Computed values

DyOCl [R-3m] by r2SCAN -> bulk modulus 30 GPa
ordered CaTe0.5Se0.5 [R-3m] by HSE06 -> computed energy gap 2.31 eV
LaZr2N3(10-11) slab [P-3m1] by r2SCAN -> vacuum work function 2.31 eV
LiTi2CO2 [P63/mmc] by r2SCAN -> ΔHf -2.13 eV/atom
Ag4Zn4Sn3O12 [R3m] by HSE06 -> ΔHf -1.13 eV/atom
ThCoSi3(101) slab [I4mm], without spin polarization by r2SCAN -> surface formation energy 1.67 J m-2
SrLa2O4 [Pnma] by r2SCAN -> cell volume per atom 16.6 A^3/atom
Cu3TaTe4 [P-43m] by r2SCAN+rVV10 -> cell volume per atom 25.8 A^3/atom